First-principles data

the gas-phase insertion Sn(CH3)4 + GeH2 → Sn(GeH2CH3)(CH3)3 by ωB97X-D3(BJ) → Sn···C distance for the cleaved bond in the product 3.74 Å, MBO of the broken Sn–C bond in the product 0.00, r_Sn–Ge (new bond, product geometry) 2.57 Å, MBO of the newly formed Sn–Ge bond in the product 0.89, r_Ge–C (new bond, product geometry) 1.96 Å, MBO of the newly formed Ge–C bond in the product 1.06